Q: What does DFT-r2SCAN give for orthorhombic Ca4GaSi3 (Pmm2)?
A: The rms electron velocity at the Fermi level is 5.16 10⁵ m/s, the plasma energy along the a direction is 2.58 eV, the ωp,b is 3.34 eV and the plasma energy along the c direction is 0.60 eV.

Task: estimate the DFT-r2SCAN result for orthorhombic Mo2IrB2 (Pnnm).
Answer: rms electron velocity at the Fermi level 3.25 10⁵ m/s, plasma energy along the a direction 2.80 eV, ωp,b 4.10 eV and plasma energy along the c direction 3.20 eV

Q: What does DFT-r2SCAN give for trigonal LiNb2Ru3 (P-3m1)?
A: The rms electron velocity at the Fermi level is 7.24 10⁵ m/s, the plasma energy along the a direction is 4.12 eV, the ωp,b is 4.12 eV and the plasma energy along the c direction is 5.66 eV.

Task: estimate the DFT-r2SCAN result for monoclinic Li6Hg3Tl (P21/m).
Answer: rms electron velocity at the Fermi level 7.53 10⁵ m/s, plasma energy along the a direction 4.61 eV, ωp,b 5.46 eV and plasma energy along the c direction 4.42 eV

Q: What does DFT-r2SCAN give for 1T-titanium ditelluride?
A: The rms electron velocity at the Fermi level is 4.70 10⁵ m/s, the plasma energy along the a direction is 3.56 eV, the ωp,b is 3.56 eV and the plasma energy along the c direction is 2.15 eV.

Task: estimate the DFT-r2SCAN result for Sr2Nb5O9 (P4/mmm).
Answer: rms electron velocity at the Fermi level 5.72 10⁵ m/s

Q: What does DFT-r2SCAN give for monoclinic NaTc3As2 (C2/m)?
A: The rms electron velocity at the Fermi level is 4.02 10⁵ m/s, the plasma energy along the a direction is 3.26 eV, the ωp,b is 4.37 eV and the plasma energy along the c direction is 1.68 eV.

Task: estimate the DFT-r2SCAN result for CrB-type ZrPt.
Answer: rms electron velocity at the Fermi level 5.38 10⁵ m/s, plasma energy along the a direction 4.66 eV, ωp,b 3.35 eV and plasma energy along the c direction 3.54 eV

Task: estimate the DFT-r2SCAN result for hexagonal Hf2InN (P63/mmc).
Answer: rms electron velocity at the Fermi level 5.58 10⁵ m/s, plasma energy along the a direction 4.23 eV, ωp,b 4.23 eV and plasma energy along the c direction 3.75 eV

Q: What does DFT-r2SCAN give for L12 Ni3Ge?
A: The rms electron velocity at the Fermi level is 1.63 10⁵ m/s, the plasma energy along the a direction is 1.91 eV, the ωp,b is 1.91 eV and the plasma energy along the c direction is 1.91 eV.

Task: estimate the DFT-r2SCAN result for LiRu6P4 (P-6m2).
Answer: rms electron velocity at the Fermi level 3.29 10⁵ m/s, plasma energy along the a direction 2.19 eV, ωp,b 2.19 eV and plasma energy along the c direction 3.96 eV

Task: estimate the DFT-r2SCAN result for orthorhombic Pt5ZnAl2 (Cmmm).
Answer: rms electron velocity at the Fermi level 6.08 10⁵ m/s, plasma energy along the a direction 3.58 eV, ωp,b 2.76 eV and plasma energy along the c direction 2.78 eV

Q: What does DFT-r2SCAN give for TaMo2Be2 (P4/mbm)?
A: The rms electron velocity at the Fermi level is 5.08 10⁵ m/s, the plasma energy along the a direction is 3.09 eV, the ωp,b is 3.09 eV and the plasma energy along the c direction is 5.59 eV.

Task: estimate the DFT-r2SCAN result for tetragonal Tc5Si3 (I4/mcm).
Answer: rms electron velocity at the Fermi level 2.32 10⁵ m/s, plasma energy along the a direction 2.47 eV, ωp,b 2.47 eV and plasma energy along the c direction 3.67 eV

Task: estimate the DFT-r2SCAN result for cubic ScHf3 (Pm-3m).
Answer: rms electron velocity at the Fermi level 3.05 10⁵ m/s, plasma energy along the a direction 4.25 eV, ωp,b 4.25 eV and plasma energy along the c direction 4.25 eV

Q: What does DFT-r2SCAN give for orthorhombic MgHf2N3 (Pnma)?
A: The rms electron velocity at the Fermi level is 8.08 10⁵ m/s, the plasma energy along the a direction is 4.07 eV, the ωp,b is 6.11 eV and the plasma energy along the c direction is 4.24 eV.